Ag3In2GaTe6 (space group C2) was studied in SevenNet-0 (machine-learned potential), where its bulk modulus equals 35 GPa.

rhombohedral Cu5S2SeTe2 (space group R3m, no. 160) was studied in PET-OMat-S (machine-learned potential), where its bulk modulus equals 68 GPa.

Hg2SSe (space group P3m1) was studied in PBEsol, where its bulk modulus equals 55 GPa.

tetragonal CaFeRuGe2 (space group I-4m2, no. 119) was studied in HSE06, where its bulk modulus equals 107 GPa.